Calculated properties

## K4TlBr5 in Immm
r2SCAN shifted to the HSE06 gap+SOC results
refractive index at 589 nm (along a): 1.78
refractive index at 589 nm (along b): 1.83
refractive index at 589 nm (along c): 1.78

## TeSeO4 in Cc
r2SCAN shifted to the HSE06 gap results
refractive index at 589 nm (along c): 1.97
refractive index at 589 nm (along b): 2.13
refractive index at 589 nm (perpendicular to the bc plane): 2.30

## Cu3FeO6 in Cmmm
r2SCAN+U shifted to the HSE06 gap results
refractive index at 589 nm (along a): 4.67
refractive index at 589 nm (along b): 4.81
refractive index at 589 nm (along c): 4.13

## BiTaO4 (bismuth tantalate) in I41/a
r2SCAN shifted to the HSE06 gap results
refractive index at 589 nm (across c): 2.37
refractive index at 589 nm (along c): 2.28

## CsIn2WF8 in P-1
r2SCAN+U shifted to the HSE06 gap results
refractive index at 589 nm (at 4° from c): 0.74
refractive index at 589 nm (at 22° from b): 1.75
refractive index at 589 nm (at 26° from a): 1.76

## K2PuBr2Cl4 in C2/m
r2SCAN+rVV10 shifted to the HSE06 gap results
refractive index at 589 nm (along b): 1.79
refractive index at 589 nm (at 16° from c): 1.81
refractive index at 589 nm (at 21° from a): 1.90

## Cs2AuCl in Cmcm
r2SCAN+rVV10 shifted to the HSE06 gap results
refractive index at 589 nm (along a): 2.13
refractive index at 589 nm (along b): 2.43
refractive index at 589 nm (along c): 2.49

## C11H13N5 in P-1
r2SCAN+rVV10 shifted to the HSE06 gap results
refractive index at 589 nm (at 39° from c): 1.53
refractive index at 589 nm (nearly perpendicular to the ac plane): 1.67
refractive index at 589 nm (at 45° from a): 1.96

## Sr2CuO2(CO3) in I4/m
r2SCAN shifted to the HSE06 gap results
refractive index at 589 nm (across c): 2.17
refractive index at 589 nm (along c): 1.78

## monoclinic indium vanadate in C2/m
r2SCAN shifted to the HSE06 gap results
refractive index at 589 nm (at 37° from a): 1.98
refractive index at 589 nm (along b): 2.05
refractive index at 589 nm (at 52° from c): 2.09

## K2Pu3Cl8 in C2/m
r2SCAN+rVV10 shifted to the HSE06 gap results
refractive index at 589 nm (at 3° from c): 1.30
refractive index at 589 nm (along b): 1.26
refractive index at 589 nm (nearly perpendicular to the bc plane): 1.88

## Bi2MgMnS4Cl2 in C2/m
r2SCAN shifted to the HSE06 gap results
refractive index at 589 nm (at 22° from c): 2.57
refractive index at 589 nm (at 22° from a): 2.94
refractive index at 589 nm (along b): 2.98